First-principles data

[PBEsol + non-self-consistent spin-orbit coupling on rescaled r2SCAN geometries] Al3Ru2 (I4/mmm), freestanding 1.31-nm-thick (110)-oriented thin film, conduction along [1-10] at 300 K, 6 atomic planes thick (remark: not checked against measurements): ballistic-limit G/W = 8.31 G₀/nm, ballistic conductance per unit area = 0.494 ×10¹⁵ S/m², ratio of ballistic conductance per cross-sectional area to that of the bulk = 0.967, relative conductivity σ/σ_bulk (constant-τ approximation, same τ for both) = 0.555
[PBEsol on rescaled r2SCAN geometries] AlSc (Pm-3m), freestanding 1.85-nm-thick (111)-oriented thin film, 19 atomic layers thick, Al-terminated top and bottom, current in the [10-1] direction at 300 K (remark: not checked against measurements): ballistic-limit G/W = 5.72 G₀/nm, ballistic conductance per unit area = 0.242 ×10¹⁵ S/m², ratio of ballistic conductance per cross-sectional area to that of the bulk = 0.634, relative conductivity σ/σ_bulk (constant-τ approximation, same τ for both) = 0.337
[PBEsol on rescaled r2SCAN geometries] TiSi2 (Fddd), freestanding 1.24-nm-thick (010)-oriented thin film, j ∥ [100], 300 K, a < b < c setting, 18 layers of atoms, top and bottom cleaved 0.72 Å beyond the next Ti layer to expose Si, top covered with an ordered array of 4.9 N adatoms per nm² (remark: not checked against measurements; partly reconstructed from the ideal cut): ballistic-limit G/W = 6.93 G₀/nm, ballistic conductance per unit area = 0.437 ×10¹⁵ S/m², ratio of ballistic conductance per cross-sectional area to that of the bulk = 0.650, relative conductivity σ/σ_bulk (constant-τ approximation, same τ for both) = 0.432, G_bal/G_bal,clean along the same crystal direction = 0.740
[PBEsol + non-self-consistent spin-orbit coupling on rescaled r2SCAN geometries] Ta2Si (I4/mcm), freestanding 0.41-nm-thick (100)-oriented thin film, 4 atomic layers thick, Si-terminated top and bottom, current in the [010] direction at 300 K (remark: not checked against measurements): G_ball/W (ΔE_F = -0.2 eV) = 3.01 G₀/nm, G_ball/W (ΔE_F = -0.1 eV) = 2.45 G₀/nm, G_ball/W (ΔE_F = +0.1 eV) = 2.89 G₀/nm, G_ball/W (ΔE_F = +0.2 eV) = 3.59 G₀/nm
[PBEsol on rescaled r2SCAN geometries] Al2Cu (I4/mcm), freestanding 1.1-nm-thick (100)-oriented thin film, 11 atomic layers, Al termination on both faces, as-cut d_12 = 1.09 Å to the subsurface Al layer, ordered F overlayer on the top face, coverage 3.5 atoms nm⁻², T = 300 K, I ∥ [001] (remark: not checked against measurements; partly reconstructed from the ideal cut): G_ball/W (ΔE_F = -0.2 eV) = 12.7 G₀/nm, G_ball/W (ΔE_F = -0.1 eV) = 12.9 G₀/nm, G_ball/W (ΔE_F = +0.1 eV) = 11.4 G₀/nm, G_ball/W (ΔE_F = +0.2 eV) = 10.9 G₀/nm
[PBEsol + non-self-consistent spin-orbit coupling on rescaled r2SCAN geometries] Al3Os2 (I4/mmm), freestanding 0.71-nm-thick (001)-oriented thin film, slab of 5 atomic planes cleaved to leave Al 1.26 Å above the underlying Os plane on each face, conduction along [010] at 300 K (remark: not checked against measurements): G_ball/W (ΔE_F = -0.2 eV) = 7.51 G₀/nm, G_ball/W (ΔE_F = -0.1 eV) = 5.99 G₀/nm, G_ball/W (ΔE_F = +0.1 eV) = 4.14 G₀/nm, G_ball/W (ΔE_F = +0.2 eV) = 3.89 G₀/nm
[PBEsol + non-self-consistent spin-orbit coupling on rescaled r2SCAN geometries] HfN (Fm-3m), freestanding 0.23-nm-thick (100)-oriented thin film, 1 monolayer, 300 K, transport along [001] (remark: not checked against measurements; functionals differ widely on its moments): G_ball/W (ΔE_F = -0.2 eV) = 2.98 G₀/nm, G_ball/W (ΔE_F = -0.1 eV) = 3.48 G₀/nm, G_ball/W (ΔE_F = +0.1 eV) = 4.63 G₀/nm, G_ball/W (ΔE_F = +0.2 eV) = 5.07 G₀/nm
[PBEsol on rescaled r2SCAN geometries] TaN (Fm-3m), freestanding 1.87-nm-thick (110)-oriented thin film, conduction along [1-10] at 300 K, 12 atomic planes thick (remark: not checked against measurements): ballistic-limit G/W = 13.8 G₀/nm, ballistic conductance per unit area = 0.577 ×10¹⁵ S/m², ratio of ballistic conductance per cross-sectional area to that of the bulk = 0.346, relative conductivity σ/σ_bulk (constant-τ approximation, same τ for both) = 0.162, G↑/(G↑ + G↓) in the ballistic limit (↑ = majority spin) = 55 %